Compound & Space group & Case & Method & Remark & Result \\
\hline
cubic MoBaO3(110) slab & - & - & r2SCAN+rVV10 & - & workfunction 3.78 eV \\
LuMg2Ir & Cmcm & - & r2SCAN meta-GGA & - & total magnetic moment per atom 0.00 Bohr magnetons per atom \\
BeSiAsP & No. 9 & - & r2SCAN meta-GGA & - & calculated density 3.34 g/cm3; formation energy ΔEcp relative to the most competing phases 4 meV atom⁻¹ \\
GaCdON & No. 29 & - & the study of doping limits (r2SCAN, against HSE06's band edges) & - & n-type doping limit below the CBM -1.25 eV; EF − EV at the p-type doping limit 1.79 eV; min(n-type doping limit below CBM, p-type doping limit above VBM) -1.25 eV \\
intermetallic MoBe(021) slab & No. 63 & - & r2SCAN meta-GGA & - & surface formation energy 3.36 J/m^2 \\
strontium niobium oxide (SrNb2O4) & No. 57 & (010) facet & band alignment in G0W0 (on r2SCAN's bands) & - & G0W0 ionization potential 2.79 eV; G0W0 electron affinity of the most stable surface 0.90 eV \\
pyrite-type MgTe2 & Pa-3 & - & r2SCAN meta-GGA & - & ε∞ (r2SCAN) 8.76 \\
Li2BaSe2 & P-3m1 & - & HSE06 with spin-orbit coupling & - & computed band gap Eg 3.25 eV \\
intermetallic Sm4RhCu3(001) slab & No. 25 & - & r2SCAN meta-GGA & - & non-dissociative CO2 adsorption energy with the r2SCAN functional -3.06 eV \\
AgZn4 & P21/m & - & r2SCAN meta-GGA & - & heat of formation -0.03 eV atom⁻¹ \\
BaSnO2 & Pbcm & - & r2SCANh & - & computed smallest valence-to-conduction band separation at the same k-point 1.41 eV; calculated density 6.00 g/cm3 \\
AlTe & P63/mmc & - & HSE06 hybrid DFT & - & computed band gap Eg 1.47 eV \\
Sc2OsRh & Fm-3m & - & r2SCAN meta-GGA & - & heat of formation -0.74 eV atom⁻¹ \\
Ca10Si3O12(SO4)3F2 & P-6 & (0001) surface & r2SCAN meta-GGA & - & surface formation energy 0.75 J/m^2 \\
elpasolite YNaRb2F6 & No. 225 & - & DD-r2SCANH with spin-orbit coupling & - & computed band gap Eg 12.54 eV \\
SmSb3Se6(001) slab & No. 11 & - & r2SCAN+rVV10 & 4f levels left out & IP 5.59 eV \\